tetragonal ordered In0.75Al0.25As (P-4m2, #115) was studied in PBEsol, where its lowest Γ-point phonon frequency excluding acoustic modes (imaginary reported as negative) equals 45.80 cm^-1, its Tr(κL)/3 at 300 K equals 14.13 W/m·K, its phonon thermal conductivity perpendicular to the c-axis at 300 K equals 15.60 W/m·K, its lattice thermal conductivity in the c direction at 300 K equals 11.19 W/m·K and its Tr(κL)/3 at 300 K with zero isotopic mass variance equals 14.15 W/m·K.

Within PET-OMat-S (machine-learned potential), hexagonal AsCu2PSr2 (P-6m2, #187) is found to have a lowest Γ-point phonon frequency excluding acoustic modes (imaginary reported as negative) of 81.15 cm^-1.